Calculated properties

Measurements on the interface of Ga2O3 with SiO2 (amorphous) find a conduction band offset of 3.76 eV (SiO2's edge is the higher, film, ALD SiO2 on (-201) Ga2O3 crystal, Fowler-Nordheim tunnelling). Measurements on the interface of SiO2 with Ga2O3 find a valence band offset of 1.23 eV (Ga2O3's edge is the higher, ALD-deposited SiO2 film, XPS).
Task: estimate the r2SCAN+rVV10 with HSE06 band edges result for P41212 SiO2(101) on R-3c Ga2O3(0001).
Answer: valence band step from the substrate to the film 0.35 eV and conduction band step from the substrate to the film 3.27 eV

Task: estimate the r2SCAN+rVV10 with HSE06 band edges result for a trigonal Te(10-10)/monoclinic InGa3N4(010) [wurtzite (11-20)] stack.
Answer: valence band step from the substrate to the film 1.24 eV and conduction band step from the substrate to the film -0.53 eV

Task: estimate the r2SCAN+rVV10 with HSE06 band edges result for a cubic CdSe(110)/cubic CuI(110) stack (remark: not checked against measurements).
Answer: valence band step from the substrate to the film -0.62 eV and conduction band step from the substrate to the film -1.79 eV

Q: What does r2SCAN+rVV10 with HSE06 band edges give for a M'-GdTaO4(010)/orthorhombic YF3(101) stack (remark: 4f levels left out)?
A: The valence band step from the substrate to the film is 1.99 eV and the conduction band step from the substrate to the film is -2.72 eV.

Task: estimate the r2SCAN+rVV10 with HSE06 band edges result for a zinc-blende ZnTe(110)/antifluorite Na2Te(110) stack.
Answer: valence band step from the substrate to the film 0.87 eV and conduction band step from the substrate to the film 0.18 eV

Q: What does r2SCAN+rVV10 with HSE06 band edges give for a trigonal BaMg2Sb2(0001)/orthorhombic Sc2S3(001) stack?
A: The valence band step from the substrate to the film is 1.67 eV and the conduction band step from the substrate to the film is 0.91 eV.

Task: estimate the r2SCAN+rVV10 with HSE06 band edges result for a cubic KCl(100)/tetragonal ZnP2(001) stack.
Answer: valence band step from the substrate to the film -2.96 eV and conduction band step from the substrate to the film 1.51 eV

Task: estimate the r2SCAN+rVV10 with HSE06 band edges result for Pnma SrH2(011) on P63/m Ba4Ta2O9(10-10).
Answer: valence band step from the substrate to the film 0.88 eV and conduction band step from the substrate to the film -0.51 eV

Task: estimate the r2SCAN+rVV10 with HSE06 band edges result for P63/mmc MgMoN2(0001) on P4bm Ba2TiSi2O8(100).
Answer: valence band step from the substrate to the film 4.31 eV and conduction band step from the substrate to the film -0.27 eV

Q: What does r2SCAN+rVV10 with HSE06 band edges give for Pnma YF3(010) on Pm-3m SrZrO3(100)?
A: The valence band step from the substrate to the film is -3.31 eV and the conduction band step from the substrate to the film is 2.16 eV.

Q: What does r2SCAN+rVV10 with HSE06 band edges give for Pbcm PbO(100) on R-3c Al2O3(0001)?
A: The valence band step from the substrate to the film is 0.78 eV and the conduction band step from the substrate to the film is -4.52 eV.

Task: estimate the r2SCAN+rVV10 with HSE06 band edges result for a cubic GaSb(100)/tetragonal CdSnAs2(100) stack, fit 3 (remark: not checked against measurements).
Answer: valence band step from the substrate to the film 0.44 eV and conduction band step from the substrate to the film 0.87 eV

Task: estimate the r2SCAN+rVV10 with HSE06 band edges result for a cubic Si(110)/cubic AgSbF6(110) stack.
Answer: valence band step from the substrate to the film 1.92 eV and conduction band step from the substrate to the film -0.30 eV

Task: estimate the r2SCAN+rVV10 with HSE06 band edges result for a tetragonal La2O2Te(101)/orthorhombic Pb3O4(110) stack.
Answer: valence band step from the substrate to the film 1.50 eV and conduction band step from the substrate to the film 2.37 eV

Q: What does r2SCAN+rVV10 with HSE06 band edges give for a cubic BaSe(100)/cubic AgSbF6(100) stack?
A: The valence band step from the substrate to the film is 2.58 eV and the conduction band step from the substrate to the film is 1.91 eV.

Q: What does r2SCAN+rVV10 with HSE06 band edges give for a triclinic HfZrO4(001) [baddeleyite (001)]/orthorhombic SrCaGe(001) stack?
A: The valence band step from the substrate to the film is -4.07 eV and the conduction band step from the substrate to the film is 0.44 eV.

Q: What does r2SCAN+rVV10 with HSE06 band edges give for C2/c Ta2O5(100) on R3c BiAlO3(11-20)?
A: The valence band step from the substrate to the film is -0.52 eV.

Task: estimate the r2SCAN+rVV10 with HSE06 band edges result for a cubic BaO(100)/rhombohedral YOF(0001) stack.
Answer: valence band step from the substrate to the film 3.46 eV and conduction band step from the substrate to the film 0.03 eV

Task: estimate the r2SCAN+rVV10 with HSE06 band edges result for a cubic CeO2(111)/α-Bi2Ti4O11(201) stack.
Answer: valence band step from the substrate to the film 0.06 eV and conduction band step from the substrate to the film -0.01 eV

Q: What does r2SCAN+rVV10 give for F-43m CdS(110) on I-42d CdSnAs2(110) (remark: not checked against measurements)?
A: The valence band step from the substrate to the film is -1.11 eV and the conduction band step from the substrate to the film is 0.40 eV.

Q: What does r2SCAN+rVV10 with HSE06 band edges give for a tetragonal Ca2ZnN2(001)/tetragonal InGaAs2(100) [zincblende (110)] stack?
A: The valence band step from the substrate to the film is 0.29 eV and the conduction band step from the substrate to the film is 1.33 eV.

Task: estimate the r2SCAN+rVV10 with HSE06 band edges result for a wurtzite-derived Mg2PN3(100)/orthorhombic NdRhO3(011) stack (remark: 4f levels left out).
Answer: valence band step from the substrate to the film -0.30 eV and conduction band step from the substrate to the film 2.58 eV

Q: What does r2SCAN+rVV10 with HSE06 band edges give for a chalcopyrite MgGeAs2(110)/tetragonal AlGaAs2(112) [zincblende (110)] stack, fit 2 (remark: not checked against measurements)?
A: The valence band step from the substrate to the film is -0.05 eV and the conduction band step from the substrate to the film is -0.29 eV.

In experiments on the interface of Ga0.5In0.5P with GaAs, the conduction band offset is 221 meV (Ga0.5In0.5P's edge is the higher, film, lattice-matched, from well depth fitted to low-temperature absorption spectrum, infrared intersubband absorption). In experiments on the interface of In0.5Ga0.5P with GaAs, the valence band offset is 0.24 eV (in size, capacitance profiling).
Q: What does r2SCAN+rVV10 with dielectric-dependent hybrid r2SCAN band edges give for a tetragonal InGaP2(001) [zincblende (100)]/cubic GaAs(100) stack, fit 2 (remark: not checked against measurements)?
A: The valence band step from the substrate to the film is -0.37 eV and the conduction band step from the substrate to the film is 0.17 eV.

Task: estimate the r2SCAN+rVV10 with HSE06 band edges result for a hexagonal WSe2(0001)/λ-LaBO3(011) stack.
Answer: valence band step from the substrate to the film 0.98 eV and conduction band step from the substrate to the film -4.34 eV

Task: estimate the r2SCAN+rVV10 with HSE06 band edges result for a rhombohedral TiNb3O6(10-11)/cubic AlSb(110) stack.
Answer: valence band step from the substrate to the film -0.58 eV and conduction band step from the substrate to the film -0.79 eV

Task: estimate the r2SCAN+rVV10 with dielectric-dependent hybrid r2SCAN band edges result for a cubic CuBr(110)/cubic ZnS(110) stack (remark: not checked against measurements).
Answer: valence band step from the substrate to the film 0.99 eV and conduction band step from the substrate to the film -0.29 eV

Task: estimate the r2SCAN+rVV10 with HSE06 band edges result for a tetragonal CsAgO(110)/rock-salt KH(110) stack.
Answer: valence band step from the substrate to the film 0.30 eV and conduction band step from the substrate to the film -1.47 eV

Task: estimate the r2SCAN+rVV10 with HSE06 band edges result for a monoclinic BiScO3(010)/cubic BeS(110) stack.
Answer: valence band step from the substrate to the film -1.11 eV and conduction band step from the substrate to the film -1.60 eV

Task: estimate the r2SCAN+rVV10 with HSE06 band edges result for a cubic AlP(110)/tetragonal AgGaS2(110) stack, fit 2 (remark: this method missed its lab check).
Answer: valence band step from the substrate to the film 0.12 eV and conduction band step from the substrate to the film 0.12 eV

Task: estimate the r2SCAN+rVV10 with HSE06 band edges result for P6322 CaTa4O11(10-12) on R3m MoS2(0001).
Answer: valence band step from the substrate to the film -1.49 eV and conduction band step from the substrate to the film 2.05 eV

Q: What does r2SCAN+rVV10 with HSE06 band edges give for a rhombohedral ZnTiO3(10-14)/cubic Y2O3(110) stack?
A: The valence band step from the substrate to the film is -0.49 eV and the conduction band step from the substrate to the film is -1.41 eV.